First-principles data

w-AlN, Ge(Al)-C(N) associate, charge 0, Cs symmetry, atom: the defect's C, with 1 Ge and 3 Al as neighbours; r2SCAN; largest eigenvalue of the on-site force-constant matrix (all other atoms held fixed) 29.7 eV/Å²; self-force constant along the middle principal axis with the rest of the lattice frozen 24.4 eV/Å²; smallest eigenvalue of the on-site force-constant matrix with all other atoms held fixed 22.5 eV/Å²
2H-MoS2 (#194), Ta(Mo)-N(S) associate, 2H polytype, at the measured lattice, charge -1, Cs symmetry, atom: the defect's N, with 2 Mo and 1 Ta as neighbours; r2SCAN; largest eigenvalue of the on-site force-constant matrix (all other atoms held fixed) 17.7 eV/Å²; self-force constant along the middle principal axis with the rest of the lattice frozen 16.5 eV/Å²; smallest eigenvalue of the on-site force-constant matrix with all other atoms held fixed 13.8 eV/Å²
HfO2 (Pca21), N on O's site next to N on O's site, charge +1, at a 3-fold site of O, C1 symmetry, atom: one of the defect's two N, with 1 N, 2 Hf and 1 O as neighbours; r2SCAN; largest eigenvalue of the on-site force-constant matrix (all other atoms held fixed) 34.6 eV/Å²; self-force constant along the middle principal axis with the rest of the lattice frozen 23.9 eV/Å²; smallest eigenvalue of the on-site force-constant matrix with all other atoms held fixed 6.35 eV/Å²